rhombohedral Ag₆Ni (space group R-3m) / PBEsol / density of states within about 0.2 eV of the Fermi level 0.382 states/eV per atom
cubic Ir₄ScMg (space group F-43m), +1% uniaxial deformation along [111] / LDA / density of states within about 0.2 eV of the Fermi level 0.899 states/eV per atom
MnS2 (space group P63mc) / optPBE-vdW / density of states within about 0.2 eV of the Fermi level 0.301 states/eV per atom / spin polarisation near the Fermi level -21.31 % / largest spin moment on one atom 2.889 μB; vs expt.: MnS2 (Pa-3): ordered moment = 5 μB (for Mn, 4.2 K)
orthorhombic CoPd₄RuSi₃ (space group Amm2) / N12 / density of states within about 0.2 eV of the Fermi level 0.688 states/eV per atom
cubic In₄Pt₃Pd (space group Im-3m), +0.75% uniaxial deformation along [110] / BLYP / density of states within about 0.2 eV of the Fermi level 0.370 states/eV per atom
tetragonal AuRbF₄ (space group P4/mmm), at the lattice parameters of CsAuF₄ / optB88-vdW / density of states within about 0.2 eV of the Fermi level 0.162 states/eV per atom
monoclinic Sn (space group C2/m) / optB86b-vdW / density of states within about 0.2 eV of the Fermi level 0.039 states/eV per atom
hexagonal PtFe₉ (space group P-6m2), at the lattice parameters of Ru₉Pt / LDA / density of states within about 0.2 eV of the Fermi level 1.473 states/eV per atom / spin polarisation near the Fermi level -73.97 % / largest spin moment on one atom 2.675 μB
rhombohedral HgCrO₂ (space group R-3m), at the lattice parameters of CrZnO₂ / PBEsol / density of states within about 0.2 eV of the Fermi level 0.292 states/eV per atom / mean Fermi velocity 4.132 10⁵ m/s / spin polarisation near the Fermi level 66.68 % / largest spin moment on one atom 2.463 μB
La2Pd (space group R-3m) / r2SCAN (remark: doubtful: it relaxed to a cell whose proportions differ from the given one's by over 8%) / density of states within about 0.2 eV of the Fermi level 1.251 states/eV per atom / mean Fermi velocity 3.494 10⁵ m/s
Ru2Ni3 (space group Immm) / BEEF-vdW / density of states within about 0.2 eV of the Fermi level 1.325 states/eV per atom
tetragonal SnAu₃ (space group I4/mmm) / WC / density of states within about 0.2 eV of the Fermi level 0.273 states/eV per atom / mean Fermi velocity 9.131 10⁵ m/s
monoclinic Ga₂NiCo (space group Pm) / LDA / density of states within about 0.2 eV of the Fermi level 0.498 states/eV per atom / mean Fermi velocity 4.172 10⁵ m/s
VCrP (space group P-62m), on the lattice of TiCrP / TM / density of states within about 0.2 eV of the Fermi level 0.980 states/eV per atom
monoclinic MoWNbSe₆ (space group Cm), (010)-plane biaxial strain: -2% / r2SCAN+D3(BJ) / density of states within about 0.2 eV of the Fermi level 0.393 states/eV per atom / energy relative to the unstrained cell 6.672 meV/atom / mean in-plane stress, positive in tension -2.670 GPa
trigonal In₄Ni₃Pt₂ (space group P3m1) / r2SCAN / density of states within about 0.2 eV of the Fermi level 0.459 states/eV per atom / shear modulus (Hill average) 38.10 GPa / Young's modulus (Hill average) 103.7 GPa / elastic constant C11 163.6 GPa / elastic constant C12 110.9 GPa / elastic constant C13 88.08 GPa
tetragonal Pd₂Ir (space group I4/mmm), 12 GPa / mTASK / density of states within about 0.2 eV of the Fermi level 1.536 states/eV per atom / mean Fermi velocity 3.686 10⁵ m/s
tetragonal Ce₂AsCl₂I (space group P4mm) / LDA / density of states within about 0.2 eV of the Fermi level 3.688 states/eV per atom / spin polarisation near the Fermi level 96.56 % / largest spin moment on one atom 0.971 μB
monoclinic Ag₂PtTi (space group P2₁/m), at the lattice parameters of TiPtCo₂ / PBEsol / density of states within about 0.2 eV of the Fermi level 0.565 states/eV per atom
orthorhombic Nb₄CN₃ (space group Cmmm) / r2SCAN / density of states within about 0.2 eV of the Fermi level 0.375 states/eV per atom
RuGaCl6 (space group R-3) / WC / density of states within about 0.2 eV of the Fermi level 0.606 states/eV per atom / spin polarisation near the Fermi level -53.89 % / largest spin moment on one atom 0.585 μB
tetragonal NiCr₄Ta₅ (space group P4/mmm) / r2SCAN / density of states within about 0.2 eV of the Fermi level 0.940 states/eV per atom
tetragonal ZnPd₃Sr₂Ge₄ (space group P-4m2), -1% uniaxial deformation along [001] / PBEsol / density of states within about 0.2 eV of the Fermi level 0.436 states/eV per atom / energy relative to the unstrained cell 0.282 meV/atom / uniaxial stress, positive in tension -0.700 GPa
tetragonal In₄LiY₅ (space group P4/mmm), +1.6% uniaxial deformation along [100] / PBEsol / density of states within about 0.2 eV of the Fermi level 0.707 states/eV per atom / energy relative to the unstrained cell 0.755 meV/atom / uniaxial stress, positive in tension 0.463 GPa
Heusler FeCo2Ge (space group Fm-3m) / LDA (remark: doubtful: the average over energy may be far from the value at the Fermi level itself, and can even change the other way) / density of states within about 0.2 eV of the Fermi level 1.472 states/eV per atom
Y3AgPd2Si2Ge (space group Amm2), +1% uniaxial strain along [100] / BLYP / density of states within about 0.2 eV of the Fermi level 0.576 states/eV per atom
HfZrTaSe6 (space group Cm) / r2SCAN / density of states within about 0.2 eV of the Fermi level 0.321 states/eV per atom
orthorhombic GaAu₂Sb₂ (space group Cmc2₁) / r2SCAN / density of states within about 0.2 eV of the Fermi level 0.404 states/eV per atom / shear modulus (Hill average) 21.23 GPa / Young's modulus (Hill average) 57.59 GPa / Poisson's ratio (Hill average) 0.356 / longitudinal speed of sound in a polycrystal 3.116 km/s / transverse speed of sound in a polycrystal 1.473 km/s
Sb3Al2P3As2 (space group R3m) / PBEsol / density of states within about 0.2 eV of the Fermi level 0.262 states/eV per atom
Pt2In (space group I4/mmm), at 15 GPa / r2SCAN / density of states within about 0.2 eV of the Fermi level 0.359 states/eV per atom / mean Fermi velocity 8.328 10⁵ m/s / enthalpy relative to the P63/mmc structure 57.58 meV/atom
rhombohedral Cu₂Au₃ (space group R-3m), at the lattice parameters of Pd₃Cu₂ / r2SCAN+SOC / density of states within about 0.2 eV of the Fermi level 0.277 states/eV per atom
tetragonal Rh₂CrCa (space group P4/mmm) / OFR2 / density of states within about 0.2 eV of the Fermi level 0.669 states/eV per atom / mean Fermi velocity 3.606 10⁵ m/s / spin polarisation near the Fermi level 28.49 % / largest spin moment on one atom 2.185 μB